Simulation summary

Crystal; Symmetry; System; Theory; Density of states within about 0.2 eV of the Fermi level [states/eV per atom]
(100) Ir3Pt surface; I4/mmm, No. 139; 7.7 Å thick layer; DFT (PBEsol); 1.385